With DFT (PBEsol), we obtain for aluminum replacing platinum in Bi₂Pt₂O₇ (bismuth platinate) in #227 (on 1 of 8 sublattice sites) a substitution energy E_sub of -5.78 eV. With mBEEF, we obtain for bromine replacing selenium in a sheet of PtSSe (on 1 of 12 sublattice sites) (remark: doubtful: it includes the strain energy of another functional's geometry) a substitution energy E_sub of 1.37 eV. Calculations on iron replacing cobalt in CoIn₅La in #123 (on 1 of 4 sublattice sites) with r²SCAN+rVV10 (remark: doubtful: it includes the strain energy of another functional's geometry) yield a substitution energy E_sub of 0.27 eV. With vdW-DF-C09, we obtain for indium replacing aluminum in AlAu in #63 (on 1 of 12 sublattice sites) (remark: doubtful: it includes the strain energy of another functional's geometry) a substitution energy E_sub of 0.60 eV.